SevenNet-l3i5 (machine-learned potential) predicts that MgTi2O4 (space group Cmcm) has a formation energy from the elements of -2.81 eV per atom.

r²SCAN gives PtAl3InGa (space group I212121) a formation energy from the elements of -0.44 eV per atom.

PBEsol+D3(BJ) predicts that orthorhombic AuSrP (space group Cmc2_1, orthorhombic) (remark: doubtful: it includes the strain energy of another functional's geometry) has a formation energy from the elements of -0.81 eV per atom.

rev-vdW-DF2 predicts that monoclinic MoW2ZrSe3S5 (space group Pm, monoclinic) has a formation energy from the elements of -0.91 eV per atom.

MACE-MPA-0 (machine-learned potential) gives monoclinic GeBiSbTe4 (space group P2_1/m, monoclinic) (remark: doubtful: it includes the strain energy of another functional's geometry) a formation energy from the elements of -0.18 eV per atom.

GGA-PBEsol predicts that tetragonal InCe2Ge2 (space group P4/mbm, tetragonal) has a formation energy from the elements of -0.64 eV per atom.

GGA-PBEsol predicts that Sc2AgAuAl2 (space group P3) has a formation energy from the elements of -0.61 eV per atom.

PET-OMat-S (machine-learned potential) predicts that Ir4Ni (space group I4/m) has a formation energy from the elements of -0.01 eV per atom.

HSE06+D3(BJ) predicts that a 2D form of rhombohedral AlInTe3 (space group R3m, rhombohedral) (thickness 1 layer) (remark: doubtful: it includes the strain energy of another functional's geometry) has a formation energy from the elements of -0.26 eV per atom.

PET-MAD-S 1.6 (machine-learned potential) gives tetragonal Nb2ZrN (space group P4/nmm, tetragonal) a formation energy from the elements of -0.95 eV per atom.

GGA-PBEsol gives rhombohedral Ni2PdSi4 (space group R-3m, rhombohedral) a formation energy from the elements of -0.51 eV per atom.

HSE gives rhombohedral Tl2Pd3SeS (space group R3m, rhombohedral) a formation energy from the elements of -0.47 eV per atom.